First-principles data

substitutional Mo on Si sites at the (114)[1-10] symmetric tilt grain boundary of C11b-WSi<sub>2</sub>, Γ = 1/0.82 atoms/nm²
functional: DFT-r2SCAN
remark: not checked against measurements; the fracture surfaces are metastable
Rice-Wang change in cleavage work per impurity atom (negative when embrittling), impurity at its minimum-energy site on either cleaved surface: 0.20 eV
segregation-induced change in ideal work of fracture per unit area, solute at its most stable site on either fracture surface: 0.04 J m-2
surface segregation energy from a substitutional site in bulk WSi<sub>2</sub>, solute at its most stable site on either fracture surface (negative if bound): -3.00 eV

α-Al2O3 (space group R-3c), C on Al's site next to Zn on Al's site, charge +3, spin 3/2, about C3 symmetry, nucleus: Al with 6 O at 1.84 to 2.00 Å, 1.86 Å from the atom with the most spin, mean of 3 alike
functional: r2SCAN on HSE06 geometries
remark: a state with opposed spins is lower; the ground state is unsure
²⁷Al quadrupolar coupling constant: 2.28 MHz
site spin magnetisation (Voronoi-cell integration): -0.006 electrons

sinoite (Si<sub>2</sub>N<sub>2</sub>O), B substituting for Si paired with a N-on-O antisite, charge 0, spin 1, about C1 symmetry, nucleus: N with 1 B at 1.56 Å and 2 Si at 1.72 Å, 2.47 Å from the atom with the most spin
functional: DD-PBE0 on HSE06 geometries
a<sub>iso</sub>(¹⁴N): 6.42 MHz
axial part b of the ¹⁴N hyperfine interaction (A∥ = a<sub>iso</sub> + 2b): 2.25 MHz
¹⁴N quadrupole coupling constant e²qQ/h: -2.25 MHz
site spin magnetisation (Voronoi-cell integration): 0.079 electrons

the reaction N2O* → NO* + N* on Ir(111) precovered with 3.1 acac per nm², 1.61 nm² cell, acac: acetylacetonate
functional: rev-vdW-DF2
remark: this method missed its lab check on clean surfaces' barriers; an adsorbed state may be short-lived; the layer has a lower arrangement that the search missed; the barrier may be far too high, as the path may not begin at the reactant's lowest pose; the search may have missed a lower arrangement of the layer
activation energy (E<sub>a</sub>) relative to the adsorbed reactant state: 0.99 eV

adsorbate-free Ru (0001) facet, C atom (bonded to H and 2 C, and to 3 Ru of the surface) of intact adsorbed HfCp2Me2, areal coverage of 0.99 per square nanometer
functional: r2SCAN on r2SCAN+rVV10 geometries
remark: partly dissociated, with a bond stretched by over 18%
net Bader charge of the carbon atom in the ground state: -0.20 e
atoms-in-molecules (AIM) charge on C with the core vacancy present and its charge counted: -1.15 e
Bader electron gain ΔN of the adsorbate in response to core ionization (overestimates the transferred charge): 0.86

GeSe<sub>2</sub> in non-crystalline form, reaction Se-Se + CH3OH → Se-OCH3 + H-Se of one molecule with one Se-Se bond, at one 2.36 Å bond picked for a low transition state, with the attacked Se bonded to 1 Ge and 1 Se, and the leaving Se to 1 Se and 1 Ge at an angle of 101° to the bond
functional: PBE0-D3(BJ) on r2SCAN+rVV10 geometries
remark: a learned potential made the glass; a higher saddle may lie on the way
theoretical E<sub>LUMO</sub> − E<sub>HOMO</sub> at Γ for the TS cell: 2.30 eV

amorphous In-Ga-Zn oxide (In:Ga:Zn = 10:1:1), O atom (bonded to 3 In; 3.52 Å from the defect) at interstitial H (charge -1; as H on metal; nearest metals In at 1.8 Å, In at 2.6 Å, In at 2.9 Å, In at 3.0 Å and In at 3.1 Å)
functional: LAK on r2SCAN geometries
remark: such values missed their lab check; a learned potential made the glass; the structure isn't a minimum in HSE06; usually not the lowest form at this charge
¹⁷O quadrupolar coupling constant C_Q: 3.90 MHz

aqueous cleavage of the Si-N bond of Si(SiH3)3-NHSiH3 (a cluster model of silicon-rich nitride) by water, in neat water with 3 additional explicit waters, associative route
functional: PBE0-D3(BJ)/SMD//B3LYP-D4
remark: this method missed its lab check; the change with temperature is unreliable; ωB97M-V's Si-N barriers are far below those from measured etch rates
log10 of the per-bond transition state theory rate in s⁻¹ at 80 °C in pure H2O: -2.6
log10 of the per-bond transition state theory rate in s⁻¹ at 160 °C in pure H2O: -1.4

InAl3P4 (space group P-43m), Rh on Al's site, an ordered alloy
functional: DD-RSH-CAM
minimum stable charge state: -2 e

amorphous indium gallium zinc oxide with an atomic ratio of In:Ga:Zn = 1:3:6, O atom (bonded to 2 In and 2 Zn; 3.31 Å from the defect) at an O vacancy holding one H (charge +1; as H on metal; the missing O was bonded to 3 In and 1 Zn; nearest metals In at 2.2 Å, In at 2.5 Å, Zn at 2.5 Å, In at 2.5 Å and In at 3.0 Å)
functional: HSE06 on r2SCAN geometries
remark: such values missed their lab check; a learned potential made the glass
¹⁷O quadrupolar coupling constant C_Q: -2.74 MHz

first intermediate in the aqueous cleavage of the Si-Si bond of SiF2-Si on an edge of a ten-atom cage cut from silicon and capped with H, as on a (100) face (a cluster model of silicon) by NH2O⁻, 3 further explicit waters, etchant at 1 mol/L, associative path; at this point: adduct
functional: B3LYP-D4/C-PCM
distance between the central Si and the leaving Si: 2.362 angstrom
new-bond length d(Si–O): 1.724 angstrom
bond angle between the newly attached and departing groups: 123 °

a-HfO<sub>2</sub> with each replaced O exchanged for 2 Cl, 2.5 per nm², starting from the bare surface, recoil ejection of HfCl4 from the surface, outward normal recoil on the HfCl<sub>4</sub> moiety as a whole, bridging ligands shared with neighbours included, surface coordination 2 Hf-O/4 Cl-Hf, Hf 2.38 Å down from the highest atom, 1.19 nm² surface cell, 0 K
functional: r2SCAN molecular dynamics
remark: not checked against measurements; a learned potential made the glass
estimated outward kinetic energy of the ejected HfCl<sub>4</sub> after a recoil of 13.59 eV: 1.09 eV
estimated outward kinetic energy of the ejected HfCl<sub>4</sub> after a recoil of 20.18 eV: 6.97 eV

O vacancy close to the GaN(0001)/HfO<sub>2</sub> interface, amorphous HfO<sub>2</sub> on GaN(000-1) (N face), interface no. 2, 3.5 Å from the interface into the HfO<sub>2</sub>, site with 4 Hf nearest neighbours
functional: DFT-HSE06
remark: one site in one model; one charge is only metastable; this method missed its lab check; includes rebonding
Franck–Condon (vertical) charge transition level, 0 → +1, above the GaN valence band edge: 2.25 eV
E(q = +1, geometry of q = 0) − E(q = +1, relaxed geometry): 1.05 eV
mass-weighted atomic displacement on charge capture or emission, ΔQ (+1/0): 10.9 amu^½ Å

transition state for the gas-phase protolysis reaction GeCl<sub>2</sub>I<sub>2</sub> + HI → GeClI<sub>3</sub> + HCl, S = 0 pathway
functional: ωB97X-D3(BJ)
abs(ν<sub>imag</sub>): 458 cm-1
sum of Hirshfeld charges on the atoms of the first reactant: 0.06 e

polar orthorhombic (Pca21) ZrO2 with uncompensated vacancies on 1.56% of the O sites, (001) film at -2% biaxial strain, Zr32O63 cell, uniform polarization reversal with oxygen crossing the cation planes, through Pbcm
functional: r2SCAN+rVV10
average anion displacement during polarization switching, measured against the cations: 0.681 angstrom
anion effective charge Z<sub>eff</sub> averaged over its displacement: -1.96 e

(101)-oriented alpha-cristobalite SiO<sub>2</sub> with 4.9 Q3 Si-OH surface sites per nm², loss peak (mostly the antisymmetric deformation of CH3 bonded to Si) in the infrared difference spectrum (after less before, reacting groups only, field normal to the surface, 20 cm-1 line width) of the step O-SiMe3* + Al2Me6 → O-Al2Me5* + SiMe4 (earlier: SiMe3(NMe2) binds at O-H and loses NMe2 as HNMe2), 1.6 nm² supercell
functional: r2SCAN+rVV10
remark: such values missed their lab check in r2SCAN+rVV10; the product may have lower forms
harmonic frequency: 1466 cm-1